compound  space group  functional  computed bandgap energy [eV]
B2Se3Cl3  P6/m  hybrid DFT (HSE06)  2.46